Calculations on the nitrogen–sulfur complex (N_C–S_C) in cubic C [Fd-3m, No. 227] (trigonal C_3v center, charge q = +1) with PBEsol at r²SCAN's lattice yield a mean distance from N to 3 C neighbours (for the defect's N) of 1.445 Å and a mean distance from S to 3 C neighbours (for the defect's S) of 1.681 Å.